Calculated properties

## HfSn2S2Se4 (Cm)
optPBE-vdW results
conduction-band effective mass: 0.95 m0